| formula | symmetry | case | functional | remark | result |
|---|---|---|---|---|---|
| ReCoCu2AuGe | C2/m | - | DFT-r2SCAN | - | formation energy per atom 0.03 eV atom⁻¹ |
| rhombohedral Be5B12 | R3m | (02-21) surface | DFT-r2SCAN | - | surface formation energy 1.82 J m-2 |
| V2CrFe3Si2 | Pn-3m | - | DFT-r2SCAN | - | V/N 11.2 Å³ per atom |
| triclinic Pt3P7 | P1 | - | r2SCAN+rVV10 | - | density 8.30 g/cm^3; energy above the convex hull of competing phases 18 meV/atom; cohesive energy 5.02 eV atom⁻¹ |
| rhombohedral Zn3In2O4 | R-3m | - | DFT-r2SCAN | - | V/N 14.3 Å³ per atom |
| Bi2Tc2O7 | Ima2 | (310) surface | DFT-r2SCAN | - | surface formation energy 1.08 J m-2 |
| Fe9(OH)27·5H2O | P1 | - | r2SCAN+U+rVV10 | - | shear elastic modulus 39 GPa; modulus of elasticity in tension 97 GPa |
| triclinic Fe3OsO7 | P-1 | - | r2SCAN+U | - | bulk modulus B 193 GPa |
| orthorhombic Nb5CuB3 | Pmc21 | - | PET-MAD, harmonic, on a structure that the potential relaxed and DFT didn't | - | lowest Γ-point optical phonon frequency from a machine-learned potential (negative if imaginary) 25 1/cm; MLIP highest zone-center phonon frequency without the non-analytical correction 672 1/cm; MLIP-predicted frequency of the softest cell-doubling mode (negative for an unstable mode) -32 1/cm; most negative phonon frequency (MLIP, 0 if no imaginary modes) -32 1/cm; maximum phonon frequency (machine-learning potential) 672 1/cm |
| monoclinic MgV2Se4 | C2/c | - | r2SCAN+rVV10 | - | V/N 20.6 Å³ per atom |
| trigonal Sr3AuPO2 | P3m1 | - | DFT-r2SCAN | the magnetic order is undecided | net magnetic moment μ 0.01 μB per atom |
| orthorhombic Al2ZrO5 | Cmcm | - | DFT-r2SCAN | - | bulk modulus B 201 GPa |